When CH₃CH* → CH₃* + CH* on Ru(101̄1) is calculated with rev-vdW-DF2 (remark: this method missed its lab check), the barrier height from the adsorbed reactant to the transition state is 0.94 eV. When adsorption system of SbBr₃ on hydroxylated Al₂O₃(0001) (α phase), 15.3 bridging OH nm^-2 (non-dissociative adsorption, θ = 0.73 nm⁻²) is calculated with HSE06-D3//r2SCAN+rVV10 (remark: not checked against measurements), the adsorbate binding energy E_b (more negative = stronger binding) is -1.61 eV. We ran harmonic transition-state theory on rev-vdW-DF2 on ring ligand loss from adsorbed Ti(cyclo[CCHCHCHCHCH]) to give Ti* and cyclo[CCHCHCHCHCH]* on the Al termination of Al₃Ti(110) (remark: this method missed its lab check on barriers; the saddle has no imaginary mode on a rigid slab; the program warned about an electronic state) and found that its log10(k_f/s⁻¹) at 200 °C is -7.0, its log10(k_f/s⁻¹) at 300 °C is -3.4, its log10(k_f/s⁻¹) at 400 °C is -0.8 and its base-10 logarithm of the per-site reverse rate constant in s⁻¹ at 300 °C and unit coverages is 9.3. We ran rev-vdW-DF2//r2SCAN+rVV10 on the etch reaction ZrF4(s) + 4 Hhfac(g) → Zr(hfac)4(g) + 4 HF(g) of bulk ZrF₄ crystal [C2/c] (remark: only r2SCAN+rVV10 has a lab check's verdict) and found that its overall reaction energy per removed atom is 1.69 eV. When the reaction CHC(O)O* → CC(O)O* + H* on Ir(211) is calculated with rev-vdW-DF2 (remark: this method missed its lab check; the saddle has no imaginary mode on a rigid slab; the saddle is mainly another motion than the bond's breaking), the barrier height from the adsorbed reactant to the transition state is 0.85 eV. We ran B2GP-PLYP-D3(BJ)//ωB97X-D3(BJ) on the gas-phase dissociation Ru(allyl)(CO)2 → Ru(CO)2 + allyl (remark: not checked against measurements) and found that its bond dissociation energy (BDE) at 0 K is 3.09 eV. When an H atom (of a hydroxyl; nearest O at 1.015 and 1.50 Å; its O has Zn at 1.94 Å (which has 4 O), In at 2.06 Å (3 O)) at interstitial H (charge -1; as a hydroxyl; nearest metals Zn at 2.2 Å, Zn at 2.3 Å, In at 2.5 Å, Zn at 2.7 Å and Zn at 2.9 Å) in amorphous In-Ga-Zn-O (In:Ga:Zn = 1:1:4) is calculated with HSE06 on r2SCAN geometries (remark: such values missed their lab check, which had only other elements; a learned potential made the glass; metals trap two of the electrons, and in HSE06 such forms are almost never as stable as charge +1; includes a lasting rearrangement of the glass), the nuclear quadrupole coupling constant C_Q of ²H is 0.156 MHz and the quadrupolar asymmetry parameter η_Q is 0.16. We ran B3LYP-D4/C-PCM on the third transition state in the aqueous cleavage of the Ge-Ge bond of GeH(GeH3)F-GeH3 (a cluster model of germanium) by HF (3 further explicit waters, etchant at 1 mol/L, associative path; at this point: 2 H transfers) and found that its length of the Ge–Ge bond to the leaving group is 5.636 Å and its magnitude of the imaginary wavenumber is 548 cm^-1. We ran HSE06-D3(BJ)//r2SCAN+rVV10 on the reaction SiH2* → SiH* + H* (decomposition of an adsorbed fragment; the group's H moves to a surface Si atom that is two bonds from its site) bridging the two atoms of one dimer (Si and Si) on otherwise clean Si(001)-2×1 with one C atom substituted at the nearest equivalent top-layer site that is not bonded to the site (periodic surface cell, 2.36 nm²) (remark: not checked against measurements) and found that its reaction energy to the product, at the best site found is -0.38 eV. When a Zn atom (bonded to 4 O at 1.97 to 2.00 Å) (the higher in coupling of 2 such) in amorphous ternary oxide containing indium and zinc in a mole ratio of 1 to 3 (defect-free, melt-quenched sample 1) is calculated with r2SCAN with semicore states (remark: such values missed their lab check; a learned potential made the glass), the nuclear quadrupole coupling constant C_Q of ⁶⁷Zn is 14.2 MHz. When the point defect Al_Cu in Cu [Fm3̄m] is calculated with DFT-PBEsol (remark: this method missed its lab check), the ΔE_f at a hydrostatic volume change ΔV/V_0 = -1.5% is 43 meV, the ΔE_f at a hydrostatic volume change ΔV/V_0 = +1.5% is -41 meV, the strain-induced change in formation energy, (111) biaxial strain of -2% is 64 meV, the strain-induced change in formation energy, (111) biaxial strain of +2% is -79 meV, the change in defect formation energy at -1% strain under uniaxial stress along [100] is 2 meV and the change in defect formation energy at +1% strain under uniaxial stress along [100] is -8 meV. We ran DFT-r2SCAN on an In atom (bonded to 5 O; 3.68 Å from the defect) at an O vacancy (charge 0; the missing O was bonded to 2 In and 2 Zn; nearest metals In at 1.8 Å, Zn at 2.0 Å, Zn at 2.1 Å, In at 2.4 Å and Zn at 3.2 Å) in amorphous In-Ga-Zn-O (In:Ga:Zn = 3:1:1) (remark: not checked against measurements; a learned potential made the glass; with the core hole its sign may differ) and found that its initial-state chemical shift of the In 1s binding energy from its mean in the defect-free film is -0.06 eV and its initial-state In 1s core-level binding energy shift relative to the same atom in the defect-free structure is -0.02 eV. We ran LDA on r2SCAN+rVV10 geometries on a short-circuited metal-ferroelectric-metal capacitor of P4mm KNbO₃(001) with MoO₂-terminated SrMoO₃(001) as the metal (17-cation-layer film, KO termination, SrMoO₃ (cubic perovskite) strained to the film lattice, abrupt monodomain model) (remark: not checked against measurements; sensitive to the k-mesh; carriers spilled into the film in r2SCAN+rVV10, so barriers and fields reflect a pinned band edge, not the interface) and found that its out-of-plane electric field E_film (negative if opposed to the polarization P) is -1.2 MV/cm. When the reaction Ru(tmm)(CO)3 → Ru(tmm)(CO)2* + CO* (Ru(tmm)(CO)3 = tricarbonyl(trimethylenemethane)ruthenium) at a full inhibitor layer of acetylacetone (enol) (bound by Hacac → C5H7O2* + ½ H2; 2.7 per nm²) on Co (0001), bare (simulation cell cross-section 1.47 nm²) is calculated with optB88-vdW//r2SCAN+rVV10 (remark: not checked against measurements; from a constrained structure, not a true saddle; the inhibitors move aside, over an unknown barrier), the transition-state energy referenced to the reactants at infinite separation is 0.89 eV, the activation barrier relative to the adsorbed state is 1.52 eV and the increase in TS energy caused by the inhibitor, relative to the uninhibited surface, each at its best site is 3.12 eV. We ran r2SCAN+rVV10 with PBEsol's Born charges and ε∞ on perovskite SrTiO3 with 1 Hf for Ti in 4 formula units ((111) film clamped to the lattice of SrRuO3, space group P1, pseudocubic axes a ≤ b ≤ c, single domain at 0 K and fixed strain) (remark: this method missed its lab check; a very soft mode makes the permittivity uncertain normal to the film; functionals disagree over twofold along one direction; for one orientation of the dopants; the cell is polar, so this may be a frozen ferroelectric's response; omits the quantum motion that keeps real SrTiO3 non-polar) and found that its ⟨ε_s⟩ is 392, its static ε_r perpendicular to the film surface is 520, its a-axis static dielectric constant is 710, its b-axis static dielectric constant is 416 and its static k value in the c direction is 54.9. We ran DFT-r2SCAN on a Ga atom (bonded to 4 O and 1 H; to 4 O without the defect; 1.65 Å from the defect) at interstitial H (charge -1; as H on metal; nearest metals Ga at 1.6 Å, Ga at 1.7 Å, Ga at 2.5 Å, Ga at 2.6 Å and Ga at 3.2 Å) in Ga₂O₃ in the amorphous state (remark: not checked against measurements; a learned potential made the glass; usually not the lowest form at this charge; without the cell's charged background, about 0.2 eV higher per unit of positive charge; with the core hole its sign may differ) and found that its initial-state chemical shift of the Ga 1s binding energy from its mean in the defect-free film is -0.04 eV and its initial-state Ga 1s core-level binding energy shift relative to the same atom in the defect-free structure is -0.25 eV.